Calculated properties

Compound  Space group  Method  Result
NiFeSi2O6  C2/c  r²SCAN+U  nearest-neighbour bond length d(Si–O) 1.60 Å; nearest-neighbour bond length d(Fe–O) 2.00 Å; nearest-neighbour bond length d(Ni–O) 2.03 Å
Fe2CuAl  F-43m  r²SCAN  nearest-neighbour bond length d(Fe–Al) 2.51 Å; nearest-neighbour bond length d(Fe–Cu) 2.51 Å; smallest iron–iron separation d_min 2.51 Å